DFT results

Si2SbTe2Se [Pm] | r²SCAN+rVV10 | volume 27.0 Å³ per atom
Ge8H24N6NiO4 [P-1] | LDA+U | magnetic moment 0.05 μB per atom
Hf3PdCoAuAl3 [P-6] | DFT-LDA (remark: doubtful: it includes the strain energy of another functional's geometry) | formation energy -0.66 eV per atom
La2RhNiB2N2 [P-4m2] | SCAN | volume 13.3 Å³ per atom